Computed values

Calculations on Ta2Nb10Sn3As in #47 with r2SCAN yield a bulk modulus B of 177 GPa.

With r2SCAN, we obtain for LaY2Al6 in P6/mmm a bulk modulus B of 71 GPa.

Calculations on Y5Sc4Pt4 in #87 with r2SCAN yield a bulk modulus B of 84 GPa.

With r²SCAN+rVV10, we obtain for MgGa2Se4 in #166 a bulk modulus B of 37 GPa.

With r2SCAN, we obtain for NbFe2 in #227 a bulk modulus B of 178 GPa.

Calculations on Ti2TaMn3 in #123 with r2SCAN yield a bulk modulus B of 138 GPa.

With r2SCAN, we obtain for La2PdAg in #11 a bulk modulus B of 59 GPa.

With r2SCAN, we obtain for TaNi9Al2 in #123 a bulk modulus B of 216 GPa.

With r2SCAN, we obtain for Ta6WRh in #139 a bulk modulus B of 230 GPa.

Calculations on Sr2Pd3ZnGa4 in #115 with r2SCAN yield a bulk modulus B of 80 GPa.

Calculations on V5Ni4P4 in #87 with r2SCAN yield a bulk modulus B of 227 GPa.

With r2SCAN, we obtain for Sr2IrIn2 in #12 a bulk modulus B of 44 GPa.

Calculations on YAgIn2 in #139 with r2SCAN yield a bulk modulus B of 69 GPa.

Calculations on La4SbAsS2 in #10 with r²SCAN+rVV10 yield a bulk modulus B of 73 GPa.

Calculations on HfNb3C4 in #221 with r2SCAN yield a bulk modulus B of 295 GPa.

With r2SCAN, we obtain for ZrCrP in #129 a bulk modulus B of 141 GPa.